| crystal | symmetry | method | remark | mean electron effective mass [m_e] |
|---|---|---|---|---|
| Pb3Ti2SnO9 | Cm, no. 8 | LAK | doubtful | 1.71 |